Within DFT-r2SCAN, orthorhombic ReAl6 in #63 is found to have a volume per atom of 16.0 A^3/atom.

hexagonal Pd6Cu2Ag in #187 was studied in DFT-r2SCAN, where its volume per atom equals 14.7 A^3/atom.

Within r²SCAN+rVV10, FrAuBr3 in I4/mmm is found to have a volume per atom of 33.8 A^3/atom.

monoclinic USn2F8 in #12 was studied in r²SCAN+rVV10, where its volume per atom equals 14.3 A^3/atom.

tetragonal ordered MgGa3.75Al0.25 in #123 was studied in DFT-r2SCAN, where its volume per atom equals 17.7 A^3/atom.

monoclinic Na2CdPaSe4 in #10 was studied in r²SCAN+rVV10, where its volume per atom equals 25.2 A^3/atom.

orthorhombic TlSi3As3 in #55 was studied in r²SCAN+rVV10, where its volume per atom equals 24.5 A^3/atom.

Within DFT-r2SCAN, BaZn2In2 in I4/mmm is found to have a volume per atom of 25.9 A^3/atom.

Within DFT-r2SCAN, Zr3Fe2Pd2As4 in Pm is found to have a volume per atom of 17.6 A^3/atom.

tetragonal RbTlIn2Br8 in #82 was studied in r²SCAN+rVV10, where its volume per atom equals 35.6 A^3/atom.

rhombohedral Li2PbHgBr6 in #146 was studied in r²SCAN+rVV10, where its volume per atom equals 27.4 A^3/atom.

tetragonal BaPt2In2 in #129 was studied in DFT-r2SCAN, where its volume per atom equals 24.6 A^3/atom.